DFT results

compound; system; functional; remark; result
amorphous In-Ga-O with In:Ga = 1:1; "O atom (bonded to 4 In; 2.71 Å from the defect) at an O vacancy (charge +2; the missing O was bonded to 3 In; nearest metals In at 1.9 Å, In at 2.3 Å, In at 2.4 Å, In at 3.1 Å and Ga at 3.2 Å)"; HSE06 on r2SCAN geometries; "such values missed their lab check; a learned potential made the glass"; ¹⁷O quadrupolar coupling constant C_Q 2.97 MHz
pseudomorphic Fe on V(100); -; r2SCAN+rVV10; -; in-plane biaxial strain relative to the film's own bulk bcc (100) (positive = tensile) 4.2 %